HLE17 run on MoReS3Se (P3m1) finished: computed energy band gap = 0.0 eV
r2SCAN+SOC run on LuYBi2 (C2/m) finished: average volume per atom = 30 Å³/atom